RPBE gives the (01-12) facet of trigonal CeCuAsH (#164) a *OOH adsorption energy ΔE from RPBE of 2.29 eV.
RPBE gives the (111) facet of cubic CuPd5Se8 (#216) a *OOH adsorption energy ΔE from RPBE of 3.74 eV.
RPBE predicts that the (110) facet of tetragonal Cu2CdSnTe4 (#82) (slab: large) has a *OOH adsorption energy ΔE from RPBE of 3.391 eV.
RPBE gives tetragonal CaPd4Au8 (#139) a *OOH adsorption energy ΔE from RPBE of 3.15 eV.